Simulation summary

DFT-PBEsol gives trigonal TaMoN2 (space group P-3m1, No. 164) (+1.6% isotropic strain within the (10-10) plane) a mean density of states in a window of roughly ±0.2 eV centred on E_F of 0.402 states/eV per atom, a mean Fermi speed of 5.959 10⁵ m/s, an E(ε) − E(0) of 11.45 meV per atom and an average in-plane normal stress (+ tensile, − compressive) of 11.50 GPa. RPBE gives tetragonal Co2PtNi (space group P4/mmm, No. 123) a mean density of states in a window of roughly ±0.2 eV centred on E_F of 1.102 states/eV per atom, a mean Fermi speed of 3.132 10⁵ m/s, a spin polarisation near the Fermi level of -70.06 %, a Voigt–Reuss–Hill shear modulus of 97.62 GPa, a modulus of elasticity (Hill average) of 251.2 GPa and a second-order elastic constant C11 of 272.4 GPa. DFT-PBE predicts that monoclinic TiNbGe2Si2 (space group C2, No. 5) ([100], [010] shear strain component = +0.75%) has a mean density of states in a window of roughly ±0.2 eV centred on E_F of 0.295 states/eV per atom, an E(ε) − E(0) of 0.266 meV per atom and a shear stress component of 0.752 GPa. DFT (r2SCAN) predicts that rhombohedral ordered Ta0.25Nb0.75N (space group R-3m, No. 166) (P = 5 GPa) has a mean density of states in a window of roughly ±0.2 eV centred on E_F of 0.431 states/eV per atom. PBEsol+D3(BJ) predicts that orthorhombic ordered Ga0.5Al0.5PN2 (space group Pmm2, No. 25) (cell parameters taken from GaAlB2N4) has a mean density of states in a window of roughly ±0.2 eV centred on E_F of 0.260 states/eV per atom. DFT (LDA) predicts that B2 NiGa (space group Pm-3m) has a mean density of states in a window of roughly ±0.2 eV centred on E_F of 0.415 states/eV per atom, a mean Fermi speed of 7.441 10⁵ m/s, a Voigt–Reuss–Hill shear modulus of 46.64 GPa, a modulus of elasticity (Hill average) of 129.1 GPa, a second-order elastic constant C11 of 204.4 GPa and a second-order elastic constant C12 of 174.8 GPa. rSCAN predicts that GaBNSb (space group P3m1) has a mean density of states in a window of roughly ±0.2 eV centred on E_F of 0.105 states/eV per atom. DFT (r2SCAN) gives PtPdGeSi (space group P21/m) (+0.5% biaxial strain in the (100) plane) a mean density of states in a window of roughly ±0.2 eV centred on E_F of 0.262 states/eV per atom, an E(ε) − E(0) of 0.562 meV per atom and an average in-plane normal stress (+ tensile, − compressive) of 1.170 GPa. LDA+SOC gives Hg2AsCl (space group R3m) a mean density of states in a window of roughly ±0.2 eV centred on E_F of 0.176 states/eV per atom and a mean Fermi speed of 2.597 10⁵ m/s. DFT-PBE gives trigonal Ti2CrCN2 (space group P3m1, No. 156) a mean density of states in a window of roughly ±0.2 eV centred on E_F of 0.391 states/eV per atom, a spin polarisation near the Fermi level of -5.03 %, a largest local magnetic moment (spin contribution) of 2.085 μB, a polarization-averaged intraband plasma energy of 3.878 eV, an ab-plane unscreened plasma frequency of 4.051 eV and a c-axis Drude plasma frequency of 3.508 eV. DFT-PBEsol predicts that tetragonal TaSbS5 (space group I4mm, No. 107) has a mean density of states in a window of roughly ±0.2 eV centred on E_F of 0.419 states/eV per atom. r²SCAN+SOC predicts that rhombohedral lithium indium telluride (LiInTe2) (space group R-3m, No. 166) (remark: doubtful) has a mean density of states in a window of roughly ±0.2 eV centred on E_F of 0.095 states/eV per atom. DFT-PBEsol gives TiMoN2 (space group P-3m1) (on the lattice of ZrMoN2) (remark: doubtful) a mean density of states in a window of roughly ±0.2 eV centred on E_F of 0.306 states/eV per atom. PBE+D3(BJ) predicts that trigonal Hg2Sb2Te5 (space group P-3m1, No. 164) (remark: doubtful) has a mean density of states in a window of roughly ±0.2 eV centred on E_F of 0.221 states/eV per atom. DFT (LDA) predicts that rocksalt hafnium monocarbide ([001], [110] shear strain component = +3.38%) has a mean density of states in a window of roughly ±0.2 eV centred on E_F of 0.144 states/eV per atom, an E(ε) − E(0) of 7.582 meV per atom and a shear stress component of 6.081 GPa. DFT-PBEsol predicts that tetragonal CeFeCoGe2 (space group I-4m2, No. 119) (+2% isotropic strain within the (001) plane) (remark: doubtful) has a mean density of states in a window of roughly ±0.2 eV centred on E_F of 1.222 states/eV per atom. DFT-PBE predicts that tetragonal V3C2F (space group P-4m2, No. 115) (-2.4% isotropic strain within the (001) plane) has a mean density of states in a window of roughly ±0.2 eV centred on E_F of 0.830 states/eV per atom, a spin polarisation near the Fermi level of 16.87 %, a largest local magnetic moment (spin contribution) of 0.525 μB and an average in-plane normal stress (+ tensile, − compressive) of -7.526 GPa. DFT-PBEsol predicts that MnCo (space group P-6m2) (on the lattice of TiCo) has a mean density of states in a window of roughly ±0.2 eV centred on E_F of 1.455 states/eV per atom, a mean Fermi speed of 2.176 10⁵ m/s, a spin polarisation near the Fermi level of 5.70 % and a largest local magnetic moment (spin contribution) of 2.959 μB. DFT-PBEsol gives tetragonal TiTaCo6 (space group P4/mmm, No. 123) (+3% uniaxial deformation along [100], cell otherwise fixed) a mean density of states in a window of roughly ±0.2 eV centred on E_F of 1.190 states/eV per atom, an E(ε) − E(0) of 10.68 meV per atom and a uniaxial stress (tension positive) of 10.41 GPa. DFT (LDA) gives CaF2-type nickel disilicide (-0.8% isotropic strain within the (110) plane) a mean density of states in a window of roughly ±0.2 eV centred on E_F of 0.292 states/eV per atom, a mean Fermi speed of 6.441 10⁵ m/s and an E(ε) − E(0) of 1.439 meV per atom. DFT-PBEsol predicts that MoPAs (space group Cm) (+1.6% uniaxial strain along [100]) has a mean density of states in a window of roughly ±0.2 eV centred on E_F of 0.298 states/eV per atom, an E(ε) − E(0) of 4.006 meV per atom and a uniaxial stress (tension positive) of 5.102 GPa. SCAN predicts that tetragonal TiMoN (space group I41md, No. 109) has a mean density of states in a window of roughly ±0.2 eV centred on E_F of 0.769 states/eV per atom. DFT-PBE gives Pt2ZnAg (space group P4/mmm) (-3% biaxial strain in the (001) plane, other dimensions held) a mean density of states in a window of roughly ±0.2 eV centred on E_F of 0.509 states/eV per atom, an E(ε) − E(0) of 36.32 meV per atom and an average in-plane normal stress (+ tensile, − compressive) of -13.06 GPa. optB88-vdW gives monoclinic VPtSe4 (space group C2/m, No. 12) a mean density of states in a window of roughly ±0.2 eV centred on E_F of 0.413 states/eV per atom, a spin polarisation near the Fermi level of 60.66 % and a largest local magnetic moment (spin contribution) of 1.279 μB.